crystal & space group & system & theory & remark & engineering shear strain at the peak stress [%] \\
\hline
AlN & No. 186 & wurtzite structure, in shear on (0001) along [1-100], other stresses relaxed & DFT-r2SCAN & not checked against measurements & 28 \\
Ga2O3 & No. 12 & β-gallia-type structure, axes b < c < a, β = 104°, in shear on (100) along [010], other stresses relaxed & DFT-PBEsol & not checked against measurements; the functionals may not fail in the same way; in r2SCAN an instability sets in before the peak; the crystal gives way abruptly & 16.6 \\
Nb & Im-3m & in shear on (123) along [11-1], other stresses relaxed & DFT-PBEsol & not checked against measurements & 26.2 \\
Al2Pt & No. 225 & fluorite-type structure, in shear on (001) along [100], other stresses relaxed & DFT-r2SCAN & not checked against measurements; in r2SCAN an instability sets in before the peak & 9.6 \\
GaN & No. 186 & wurtzite structure, in shear on (0001) along [1-100], other stresses relaxed & DFT-r2SCAN & not checked against measurements & 33.3 \\
LiTaO3 & R3c & LiNbO3-type structure, in shear on (0001) along [2-1-10], other stresses relaxed & DFT-r2SCAN & not checked against measurements & 14 \\
Si2W & No. 139 & C11b structure, in shear on (001) along [100], other stresses relaxed & DFT-PBEsol & not checked against measurements; in r2SCAN an instability sets in before the peak & 25.5 \\
CW & No. 187 & WC-type structure, in shear on (0001) along [1-100], other stresses relaxed & DFT-r2SCAN & not checked against measurements & 15.6 \\
Au & No. 225 & in shear on (001) along [110], other stresses relaxed & DFT-PBEsol & not checked against measurements; in r2SCAN an instability sets in before the peak & 15.3 \\
C & No. 227 & in shear on (001) along [110], other stresses relaxed & RPBE & not checked against measurements; in r2SCAN an instability sets in before the peak & 21 \\
InP & No. 216 & in shear on (111) along [11-2], other stresses relaxed & DFT-r2SCAN & not checked against measurements & 38.5 \\
Cu & No. 225 & in shear on (111) along [11-2], other stresses relaxed & RPBE & not checked against measurements & 14 \\
B2Zr & No. 191 & AlB2-type structure, in shear on (0001) along [1-100], other stresses relaxed & RPBE & not checked against measurements; in r2SCAN an instability sets in before the peak & 28 \\
Mo & No. 229 & in shear on (112) along [-1-11], other stresses relaxed & DFT-PBEsol & not checked against measurements & 17.5 \\
OZn & No. 186 & wurtzite structure, in shear on (10-10) along [-12-10], other stresses relaxed & DFT-PBEsol & not checked against measurements & 24.5 \\
HfO2 & No. 14 & baddeleyite structure, axes a < b < c, β = 100°, in shear on (110) along [00-1], other stresses relaxed & DFT-r2SCAN & not checked against measurements & 11.3 \\